DFT results

intermetallic SrMg$_2$ [Cmcm, no. 63] was studied in optB88-vdW (remark: doubtful: it includes the strain energy of another functional's geometry), where its ΔH$_f$ equals -0.1 eV atom⁻¹. When SrMg2 (MgZn2 type (C14), P63/mmc) is measured, the formation enthalpy is -21.3 kJ/mol, or -0.0737 eV/atom (298 K).